formula, system, functional, remark, log10 of the desorption rate constant in s⁻¹ at 200 °C, log10 of the desorption rate constant in s⁻¹ at 300 °C, log10 of the desorption rate constant in s⁻¹ at 400 °C
"1,3-cyclohexadiene on the Rh(100) surface", "chd: 1,3-cyclohexadiene", detailed balance with unit sticking on RPBE//rev-vdW-DF2, the same calculation in rev-vdW-DF2 missed its lab check on binding energies, 7.3, 9.2, 10.5
Al(CH3CH(CH2)CH3)2(hfac) adsorbed on Al/Cu-terminated η2-CuAl(001) (axes b < c < a), hfac: hexafluoroacetylacetonate, detailed balance with unit sticking on optB88-vdW//rev-vdW-DF2, the same calculation in rev-vdW-DF2 missed its lab check on binding energies, -15.3, -9.1, -4.7